## A15 Nb3Al (space group Pm-3n)
DFT (PBEsol) results
remark: not checked against measurements; the phonons aren't converged; the lattice has imaginary phonons at 295 K in one or more functionals
ρλ at constant λ: 7.62 ×10⁻¹⁶ Ω m²

## HCOOH(ads) → HCOO(ads) + H(ads) on Ru(0001) at a CO precoverage of 9.8 nm⁻², A = 1.02 nm²
harmonic transition-state theory on optB88-vdW//rev-vdW-DF2 results
remark: the same calculation in rev-vdW-DF2 missed its lab check on clean surfaces' barriers; any barrier to entering the layer is left out
log10(reaction probability per collision from the gas) at 300 °C, site blocking by the layer ignored: -0.1

## borophosphosilicate glass (BPSG) with 3 B and 2 P atoms per 14 Si atoms (Si₂₈B₆P₄O₇₅ cell), reaction P-O + H2O → P-OH + H-O of one molecule with one P-O bond, average of 3 typical bonds
r²SCAN on r²SCAN+rVV10 geometries results
remark: barely checked against measurements; the glass is a bond-switching model; probably about 0.2 eV too low, to judge by coupled cluster on molecules; the H passes by way of another atom; includes the molecule's move from another atom, where it may react more easily; at some sites a higher saddle may lie on the way
ETS − E(lowest state of the molecule beside the bond): 1.87 eV

## non-crystalline HfOF₂, reaction Hf* + 4 F* + 3 Hhfac(g) → Hf vacancy + HfF(hfac)3(g) + 3 HF(g) at a top Hf atom (originally bonded to 6 F), cell area 1.39 nm²
rev-vdW-DF2//r²SCAN+rVV10 results
remark: r2SCAN+rVV10 missed its lab check on which materials etch; one site of one small amorphous model
energy of the overall reaction per atom removed: 2.00 eV

## elementary step AlH₂Cl* → AlH₂* + Cl* at the Al/Sc-terminated (111) surface of Al₃Sc
r²SCAN+rVV10//rev-vdW-DF2 results
remark: the same calculation in rev-vdW-DF2 missed its lab check; the saddle has no imaginary mode on a rigid slab
forward barrier Ea,fwd, referenced to the adsorbed reactant: 0.12 eV
Ea,app (from the gas-phase reactant): -1.78 eV

## wurtzite AlN (space group P63mc), P on Al's site, charge -2, P relaxed off the site
r²SCAN + T-matrix results
remark: not checked against measurements; the defect's scattering is probably a little low; a weak resonance can come from the cell's size
resonant frequency of phonon–defect scattering: 3.0 THz

## an intermediate of the gas-phase ligand exchange TiI4 + Al(CH3)3 → Ti(CH3)I3 + Al(CH3)2I, singlet, with both the old and the new bonds
r²SCAN-D4//ωB97X-D3(BJ) results
remark: not checked against measurements
relative enthalpy ΔH at 298 K (isolated reactants taken as zero): -10.3 kJ mol⁻¹

## Pt_5 on tetragonal W₂N (β-Mo₂N type), clean (001) surface, most stable configuration found, no reaction with the surface
DFT (PBEsol) results
remark: the same calculation in r2SCAN+rVV10 missed its lab check; rests on an intact structure that is metastable against reacting with the surface; the surface is metastable, as it has a lower form
Eb/n relative to isolated adatoms (positive = attractive): -0.07 eV
energy to remove one atom from the cluster as an isolated adatom: 0.41 eV
excess energy per atom relative to the bulk metal: -0.36 eV
E_frag (3 + 2 atoms, fragments adsorbed): 1.84 eV

## RuSi growth by thermal ALD on CsCl-type RuSi(110) with Ru/Si termination (Ru₃(CO)₁₂ pulsed first, Si₂H₆ second), doses: 10 Pa for 2 s then 100 Pa for 10 s, with 5 s purges
a mean-field microkinetic model on r²SCAN+rVV10//rev-vdW-DF2 (worse than guessing on published processes) results
remark: this model missed its lab check; growth from the precursor alone may be false; the model has no sink for the precursor's carbon, so any that stays limits growth; no growth of RuSi, with solid SiC favoured; that may be false, as this functional puts deposition too far uphill; not yet steady
net GPC (Ru, 100 °C): 0.11 atoms/nm²
net GPC (Si, 100 °C): 0.17 atoms/nm²

## PH₃/β-Si₃N₄(0001) with 6.0 OH and 6.0 NH per nm², intact molecule, surface coverage 0.67 nm^-2
rev-vdW-DF2//r²SCAN+rVV10 results
remark: not checked against measurements; the surface is metastable, as it has a lower form
adsorption energy, negative when adsorption is favourable: -0.28 eV

## Li4Ba3Sn8 (space group C2/m), r2SCAN structure, axes b < c < a
r²SCAN + Boltzmann transport with a constant mean free path results
remark: this method missed its lab check; so anisotropic that a polycrystal's value can lie far from the mean
Hall carrier density at 295 K from the absolute value of the average Hall coefficient: 0.165 ×10²² cm⁻³
μH(295 K) per nm of mean free path: 4.31 cm² V⁻¹ s⁻¹

## As replacing Si at the (101) twin boundary in NiSi with the MnP structure, most compressed Si substitutional site, solute coverage 1/1.01 nm⁻²
r2SCAN meta-GGA results
remark: not checked against measurements
energy of the segregated solute minus that of the solute on a substitutional site in bulk NiSi: -0.06 eV

## C₂H₆(ads) on Mo(110)
optB88-vdW//rev-vdW-DF2 results
remark: the same calculation in rev-vdW-DF2 missed its lab check
surface binding energy of the adsorbate, Eb (negative if bound): -0.30 eV
energy of formation from CH₄(g) and H₂(g): 0.41 eV

## Be-doped rock-salt MgO (4 Be replacing Mg in 16 formula units), single quasirandom P1 structure, (001) thin film at a biaxial misfit strain of +1%, pseudocubic lattice parameters a ≤ b
PBEsol on r²SCAN+rVV10 geometries results
remark: this method missed its lab check
optical dielectric constant along the a axis: 3.18
b-axis optical permittivity: 3.19
high-frequency relative permittivity parallel to the c axis: 3.16

## substitutional V on the Se site in freestanding monolayer 2H-WSe₂
r²SCAN+rVV10 results
remark: such values missed their lab check
(+/0) charge transition level above the VBM: 0.12 eV
(+/0) charge transition level below the CBM: 1.58 eV
ε(+1/0) − E_vac: -5.22 eV
(0/-) charge transition level above the VBM: 1.49 eV
(0/-) charge transition level below the CBM: 0.21 eV
ε(0/-1) − E_vac: -3.86 eV

## wurtzite GaN (space group P63mc), Ag on Ga's site, in its lowest form at each charge
HSE06 hybrid DFT results
remark: a doubtful electronic state; not checked against measurements
Fermi level above EV at which the stable charge state changes between 0 and -1, for a hydrostatic volume change of -1.5%: 1.297 eV
Fermi level above EV at which the stable charge state changes between 0 and -1, for a hydrostatic volume change of +1.5%: 1.271 eV
defect level E(0/-1) − Ev, (001) biaxial strain of +2%: 1.119 eV
defect level E(0/-1) − Ev in the most stable orientation, uniaxially stressed along [100] to +1% strain: 1.275 eV

## TiO₂:Pb (rutile, 1 Pb_Ti + 1 V_O in 8 f.u.), single-domain Cm phase, lowest-energy configuration sampled, clamped at its stress-free lattice, 0 K, parent rutile axes ordered a ≤ b
DFT (PBEsol) results
remark: the same calculation in r2SCAN+rVV10 missed its lab check; the rutile cell is partly reconstructed; the cell is polar, so this may be a frozen ferroelectric's response; undoped rutile TiO2 comes out much too soft
smallest principal component of the static permittivity tensor: 49.1
principal static dielectric constant ε2 (ε1 ≤ ε2 ≤ ε3): 59.3
highest principal value of the static permittivity tensor: 68.0

## amorphous HfO₂ with 6.7 OH/nm², H2O adsorbed on a full inhibitor layer of butylphosphonic acid (bound by BuPO3H2 + OH* → PC4H10O3* + H2O; 3.3 per nm²), supercell area of 1.19 nm²
ωB97M-V//r²SCAN+rVV10 results
remark: r2SCAN+rVV10 missed its lab check on layers' densities and losses; includes a rearrangement of the surface; one patch of a glass that a learned potential made
non-dissociative adsorption energy (negative if bound): -0.82 eV

## Ga-P bond oxidation in an aqueous medium with Br₂ as the oxidizing agent (GaP represented by a Ga(OH)₂(H₂O)-PH₂ cluster), stepwise oxidation mechanism, 3 additional explicit waters, etchant concentration 1 mol/L
ωB97M-V/SMD//B3LYP-D4 results
remark: this method missed its lab check; the vibrations don't confirm a saddle; includes the metal's uptake of water; the metal may hold too few waters
electronic energy of the third transition state relative to the separated reactants (Ga-Br forms and P-Br breaks): -230.8 kJ/mol

## wurtzite Zn0.67Mg0.33O with Be on 8.33% of the cation sites, stress-free, one quasi-random Zn28Mg16Be4O48 cell
DFT (PBEsol) results
remark: not checked against measurements
static relative permittivity εr normal to c at constant strain: 8.11
ε33^S (static): 9.04

## the transition state of the gas-phase ligand exchange MoF6 + AlCl3 → MoClF5 + AlCl2F, singlet path, step 2 of 2
ωB97X-D3(BJ) results
Al-F internuclear distance for the bond formed in going from reactants to products: 1.67 Å
Mayer bond order for the aluminum–fluorine bond established in the course of the reaction: 1.00

## beryllium-substituted bulk Al₀.₇₅Sc₀.₂₅N in the graphite-like hexagonal phase (sheets held planar, 18.8% of cations substituted, compensated by removing 6.25% of the nitrogen), fully relaxed Al₂₇Sc₁₂Be₉N₄₅ supercell, one special quasi-random structure
HSE06 on r²SCAN+rVV10 geometries results
remark: not checked against measurements
ΔE relative to wurtzite: 82.3 meV per formula unit

## gas-phase dissociative electron attachment e⁻ + InMe2(OH) → InMe(OH) + CH3⁻
CCSD(T)//ωB97X-D3(BJ) results
remark: not checked against measurements
reaction threshold energy from thermochemistry at 0 K: 2.59 eV

## W(100) with one W atom 3.1 Å below the surface replaced by Ag
r²SCAN+rVV10 on rescaled rev-vdW-DF2 geometries results
remark: the same calculation in rev-vdW-DF2 missed its lab check on pure metals
substitutional energy of Ag at the W site (μ_Ag and μ_W from the pure solids): 2.77 eV
E_segr from a like site at 4.6 Å depth to this site (negative if exothermic): 0.01 eV

## wurtzite-type GaN with yttrium substituted on 16.7% of the cation sites, (0001) film, biaxial strain ε = -2%, one quasi-random cation arrangement in a Ga₄₀Y₈N₄₈ cell
DFT (PBEsol) results
remark: not checked against measurements
static relative permittivity εr normal to c at constant strain: 10.87
ε33^S (static): 12.57

## Al/Ni-terminated NiAl(110) with an adlayer of F atoms, A = 0.94 nm²
RPBE//rev-vdW-DF2 results
remark: not checked against measurements
average formation energy per adsorbate at a coverage of 1.1 nm⁻², relative to gas-phase F₂: -3.46 eV

## scandium-doped zinc blende GaN, 16.7 at.% on the cation sublattice, fully relaxed Ga₄₀Sc₈N₄₈ supercell, one special quasi-random structure
HSE06 on r²SCAN+rVV10 geometries results
remark: not checked against measurements
ΔE relative to wurtzite: 33.3 meV per formula unit

## amorphous indium zinc oxide with an atomic In:Zn ratio of 1:1, O atom (bonded to 3 In and 1 Zn; 2.71 Å from the defect) at an O vacancy holding one H (charge +1; as H on metal; the missing O was bonded to 3 In and 1 Zn; nearest metals In at 2.0 Å, In at 2.3 Å, In at 2.5 Å, Zn at 2.6 Å and Zn at 2.6 Å)
r2SCAN meta-GGA results
remark: such values missed their lab check; a learned potential made the glass
¹⁷O quadrupolar coupling constant C_Q: 3.20 MHz
quadrupolar asymmetry parameter ηQ: 0.74

## gas-phase reaction PH2F → PH2 + F
ωB97M(2)//PBE0-D3(BJ) results
bond dissociation enthalpy at 298 K: 462.4 kJ mol⁻¹

## 4H-silicon carbide, point defect Nᵢ, overall spin moment 1 μB when the defect charge is +2, 0 μB when it is +1
DD-r²SCAN results
(2+/+) charge transition level above the VBM: 0.25 eV
(2+/+) charge transition level below the CBM: 3.25 eV

## gaseous TaCl4(OEt), name: tetrachloro(ethoxo)tantalum
ωB97M-V without VV10//ωB97X-D3(BJ) results
remark: not checked against measurements
orientationally averaged static electronic polarizability: 19.5 Å3

## an interstitial H2 molecule in amorphous In-Zn oxide (In:Zn = 1:3), mean over sites beside voids, Fermi level at the conduction band minimum, against H2 gas
r2SCAN meta-GGA results
remark: a learned potential made the glass; not checked against measurements
defect formation energy (DFE) for q = 0, H₂ in molecular form: 0.33 eV